First-principles data

PBEsol on HSE06 geometries gives Ni_{i} in monoclinic hafnium oxide (P2_1/c, No. 14) (charge -1, spin 1/2, about C1 symmetry, nucleus: Hf with 7 O at 2.10 to 2.29 Å and 1 Ni at 2.61 Å, 2.61 Å from the atom with the most spin) (remark: hardly checked against measurements for such a metal; this charge is never the stable one; the orbital term is left out, and may be large; the isotropic part lacks core polarization) an isotropic hyperfine coupling constant of ¹⁷⁷Hf of -0.22 MHz and a ¹⁷⁷Hf dipolar HFC A_dip (A∥ = A_iso + 2A_dip) of -0.06 MHz.